At the HSE06 level, triclinic Rb2USi4O12 [P-1, triclinic] shows a calculated minimum direct energy gap of 4.84 eV.
According to HSE06, α-CoV2O6 has a calculated minimum direct energy gap of 3.03 eV.
According to r2SCAN+U, rhombohedral LiZnVO4 [R3, rhombohedral] has a calculated minimum direct energy gap of 3.83 eV.
At the r2SCAN+rVV10 level, cubic SiAs4Se8 [F-43m, cubic] shows a calculated minimum direct energy gap of 1.40 eV.
According to HSE06, cubic CaPb3Te4 [Pm-3m, cubic] has a calculated minimum direct energy gap of 1.25 eV and a calculated E_g (with SOC) of 0.29 eV.
According to HSE06, antifluorite Mg2Ge has a calculated minimum direct energy gap of 1.80 eV. In experiments on it, the smallest direct gap is 1.64 eV (antifluorite, E0 transition at k = 0, tentative assignment, electroreflectance).
At the HSE06 level, monoclinic BeSnAsP [Cc, monoclinic] shows a calculated minimum direct energy gap of 1.52 eV and a calculated E_g (with SOC) of 1.32 eV.
At the r²SCAN level, orthorhombic ordered Mg0.8Zn0.2Se [Cmc2_1, orthorhombic] shows a calculated minimum direct energy gap of 3.02 eV.